Calculated properties

Calculations on yttrium vanadate in P4/nbm with DFT (LDA) yield a formation enthalpy of -3.40 eV per atom.

With r2SCAN+D3(BJ), we obtain for VBaAsO6 in P312 a lowest q = 0 optical phonon frequency ν_opt (minus sign if imaginary) of -75.88 cm-1, an average high-frequency dielectric constant of 4.394 and a directionally averaged long-wavelength refractive index of 2.096.

With DFT (PBEsol), we obtain for GaCuHf2 in Amm2 a formation enthalpy of -0.34 eV per atom.

With AM05, we obtain for CsCl-type GaCo (+6.75% shear, axes [001] and [110]) a D(E) averaged from about 0.2 eV below to about 0.2 eV above E_F of 0.693 states/eV per atom, an average electron speed at the Fermi level of 2.686 10⁵ m/s, a strain-induced change in total energy of 21.43 meV/atom and a τ of 8.868 GPa.

With hybrid DFT (HSE06), we obtain for HfAl7 in Fm-3m (on the lattice of HfGa7) a calculated E_g of 0.00 eV.

Calculations on K3Na3O2S in Cm with DFT (LDA) yield an electron effective mass of 0.32 m₀.

Calculations on NiBa3O4 in R-3c ([11-20] axis strained uniaxially by +1.2%) with MACE-MPA-0+D3(BJ) (machine-learned potential) yield a lowest q = 0 optical phonon frequency ν_opt (minus sign if imaginary) of 49.43 cm-1.

Calculations on MgZr2ScN in P4/mmm (+0.8% (001) biaxial strain) with DFT (r2SCAN) yield a unit-cell edge length a of 4.557 Å, a c lattice constant of 4.460 Å, a ρ of 4.763 g/cm^3, a mean nearest-neighbor separation of 2.441 Å, a shortest Mg–neighbor distance in the first coordination shell of 3.188 Å and a longest Mg–neighbour distance in the first coordination sphere of 3.223 Å.

With DFT (r2SCAN), we obtain for In2Ga2AsSb3 in Pmm2 (+2% biaxial strain in the (100) plane, other dimensions held) a strain-induced change in total energy of 9.025 meV/atom and a mean in-plane stress σ_∥ (positive = tensile) of 2.281 GPa.

With hybrid DFT (HSE06), we obtain for Ru3Nb2Hf in P4/mmm a calculated E_g of 0.00 eV.

With HSE03, we obtain for hexagonal zirconium(II) oxide (+5.4% shear, axes [0001] and [1-100]) a lowest q = 0 optical phonon frequency ν_opt (minus sign if imaginary) of 190.8 cm-1.

Calculations on In4Sc3Lu in I4/mmm with PET-MAD-S 1.6 (machine-learned potential) yield a formation enthalpy of -0.53 eV per atom.